Ni2SbSe2 [P63/mmc] by r2SCAN+rVV10 -> bare intraband plasma frequency ħω_p 3.26 eV, lowest unscreened intraband plasma energy over electric-field directions 2.34 eV, lowest bulk plasmon energy 7.43 eV, solar energy absorption of an opaque layer 46 %, visible light transmission (VLT) through a 10 nm film 24 %, energy width ΔE of the hyperbolic window 0.00 eV
Mg4ZrAg [P4/mmm] by r2SCAN -> bare intraband plasma frequency ħω_p 4.60 eV, lowest unscreened intraband plasma energy over electric-field directions 2.87 eV, lowest bulk plasmon energy 12.20 eV, LSPR quality factor −ε′/ε″ (λ = 633 nm) 0.17, solar energy absorption of an opaque layer 34 %, visible light transmission (VLT) through a 10 nm film 18 %
Mn₃FeN [Pm3̄m, No. 221] by r2SCAN -> bare intraband plasma frequency ħω_p 2.46 eV, lowest bulk plasmon energy 12.23 eV, solar energy absorption of an opaque layer 47 %, visible light transmission (VLT) through a 10 nm film 27 %, average imaginary part of the interband relative permittivity (800–2500 nm) 34
Ca₃Mg₂Pt₃ [P6₃/mcm, No. 193] by r2SCAN -> bare intraband plasma frequency ħω_p 3.03 eV, lowest unscreened intraband plasma energy over electric-field directions 2.68 eV, lowest bulk plasmon energy 6.96 eV, LSPR quality factor −ε′/ε″ (λ = 633 nm) 0.64, solar energy absorption of an opaque layer 38 %, visible light transmission (VLT) through a 10 nm film 38 %